Task: estimate the r2SCAN+rVV10 result for an F atom (in F4S; bonded to S, and to Co of the surface) of reacted SF6 (split into F4S (on Co) and 2 × F (on Co)) on bare Co(0001) (coverage 1.19 per nm²) (remark: other products may be lower).
Answer: fluorine–sulfur bond length 1.84 Å, distance from adsorbate F to the bonded surface Co atom 2.13 Å and vertical distance above the highest heavy atom of the adsorbate-free surface 2.2 Å